Mg6Bi2AsN in Fm-3m, holes by HSE06 + SOC -> thermoelectric power (TEP) at 600 K with doping of 1e+18 per cubic centimetre 441 uV/K, thermoelectric power (TEP) at 600 K with doping of 1e+19 per cubic centimetre 301 uV/K, thermoelectric power (TEP) at 600 K with doping of 1e+20 per cubic centimetre 145 uV/K, thermoelectric power (TEP) at 600 K with doping of 1e+21 per cubic centimetre 88 uV/K
Al<sub>3</sub>Ru<sub>4</sub>B<sub>2</sub> in P4/mmm, #123, holes in the valence band by HSE06 + SOC -> thermoelectric power (TEP) at 600 K with doping of 1e+18 per cubic centimetre 0 uV/K, thermoelectric power (TEP) at 600 K with doping of 1e+19 per cubic centimetre 0 uV/K, thermoelectric power (TEP) at 600 K with doping of 1e+20 per cubic centimetre 0 uV/K, thermoelectric power (TEP) at 600 K with doping of 1e+21 per cubic centimetre 1 uV/K
barium calcium carbonate in P2<sub>1</sub>/m, #11, CB electrons by r²SCAN + SOC -> thermoelectric power (TEP) at 600 K with doping of 1e+18 per cubic centimetre -701 uV/K, thermoelectric power (TEP) at 600 K with doping of 1e+19 per cubic centimetre -503 uV/K, thermoelectric power (TEP) at 600 K with doping of 1e+20 per cubic centimetre -307 uV/K, thermoelectric power (TEP) at 600 K with doping of 1e+21 per cubic centimetre -129 uV/K
ferroelectric LiNbO3 in R3c, holes by r²SCAN + SOC -> thermoelectric power (TEP) at 600 K with doping of 1e+18 per cubic centimetre 878 uV/K, thermoelectric power (TEP) at 600 K with doping of 1e+19 per cubic centimetre 679 uV/K, thermoelectric power (TEP) at 600 K with doping of 1e+20 per cubic centimetre 481 uV/K, thermoelectric power (TEP) at 600 K with doping of 1e+21 per cubic centimetre 286 uV/K